Simulation summary

interstitial O in a stack of amorphous HfO2 between TiN(001) electrodes with 5.2 more O per nm², 1.5 Å from the electrode's outer plane at interface 1, 8.6×10¹³ per cm² by LAK (remark: one site in one model; includes another atom's leaving its site; includes a wider rearrangement of the stack; not checked against measurements) → defect formation energy at the electrode Fermi level, referenced to O2 molecules -1.80 eV